Calculated properties

According to GGA-PBE, vanadium(IV) oxide in Pnma has a largest atomic magnetic moment of 0.85 μB, a magnetic polarization J of 0.43 T, a modulus of the electron spin polarization P(EF) of 99 % and an energy change from FM to the most stable non-FM ordering of 7 meV per magnetic atom.